Computed values

| compound | space group | case | method | result |
|---|---|---|---|---|
| SnCuAuAg | P3m1 | (0001) in-plane biaxial strain of -3%, no out-of-plane cell relaxation | PET-OMAD-S (machine-learned potential) | energy relative to the unstrained cell 22.92 meV/atom; mean in-plane stress, positive in tension -6.925 GPa |
| Ge₃Si₃N₈ | P6̄ | ε_biax = +1.2% in the (0001) plane | PBE | energy relative to the unstrained cell 4.492 meV/atom; mean in-plane stress, positive in tension 5.309 GPa |
| TaScO₄ | P2₁ | ε_biax = +1.5% in the (100) plane | LDA | energy relative to the unstrained cell 6.229 meV/atom; mean in-plane stress, positive in tension 6.216 GPa |
| VTi₂HfO₈ | P4̄m2 | ε_biax = +2.4% in the (001) plane | PET-OMat-S (machine-learned potential) | energy relative to the unstrained cell 10.44 meV/atom; mean in-plane stress, positive in tension 5.307 GPa |
| hexagonal diamond Si | - | (101̄0) in-plane biaxial strain of +1%, no out-of-plane cell relaxation | LAK | energy relative to the unstrained cell 3.084 meV/atom; mean in-plane stress, positive in tension 2.413 GPa |
| wurtzite CdTe | P63mc | -1.5% uniaxial strain along [0001], other dimensions held | PBE+D3(BJ) | energy relative to the unstrained cell 1.620 meV/atom; uniaxial stress, positive in tension -1.045 GPa |
| AlGa₂P₃ | I4̄m2 | (001) in-plane biaxial strain of -2.4%, no out-of-plane cell relaxation | r2SCAN | energy relative to the unstrained cell 16.48 meV/atom; mean in-plane stress, positive in tension -5.519 GPa |
| CoRh | P3m1 | (0001) in-plane biaxial strain of +2.4%, no out-of-plane cell relaxation | MACE-MPA-0 (machine-learned potential) | energy relative to the unstrained cell 24.65 meV/atom; mean in-plane stress, positive in tension 11.91 GPa |